{"formula": "C3H12AlN", "sg": "R3m, #160", "xc": "r²SCAN+D3(BJ)", "remark": "doubtful", "hole conductivity effective mass (directional harmonic mean) [mₑ]": 3.502}
{"formula": "BaMgAg2Ta2O8", "sg": "P-3, #147", "xc": "DFT (r2SCAN)", "remark": "doubtful", "hole conductivity effective mass (directional harmonic mean) [mₑ]": 3.617}
{"formula": "Pb2HgTe2Cl2", "sg": "C2/m, #12", "xc": "DFT (r2SCAN)", "remark": "doubtful", "hole conductivity effective mass (directional harmonic mean) [mₑ]": 0.641}
{"formula": "MgIn2HfO6", "sg": "R-3, #148", "xc": "optB88-vdW", "hole conductivity effective mass (directional harmonic mean) [mₑ]": 1.669}
{"formula": "CaInAlSe4", "sg": "I-4", "case": "+1% biaxial strain in the (100) plane", "xc": "OFR2", "remark": "doubtful", "hole conductivity effective mass (directional harmonic mean) [mₑ]": 1.190}
{"formula": "BaSrY2O5", "sg": "P-1, #2", "case": "ordering with P-1 symmetry, 100% of pairs unlike", "xc": "DFT (r2SCAN)", "hole conductivity effective mass (directional harmonic mean) [mₑ]": 1.451, "energy relative to the Cm ordering [meV per atom]": -3.075}
{"formula": "scheelite-type YVO4", "sg": "I41/a, #88", "case": "(100) biaxial strain, ε = -2.4%", "xc": "DFT (PBEsol)", "remark": "doubtful", "hole conductivity effective mass (directional harmonic mean) [mₑ]": 1.899}
{"formula": "Li3PSe4", "sg": "Pmn21, #31", "case": "(010)-plane biaxial strain: -2.4%, cell clamped out of plane", "xc": "hybrid DFT (HSE06)", "remark": "doubtful", "hole conductivity effective mass (directional harmonic mean) [mₑ]": 1.158}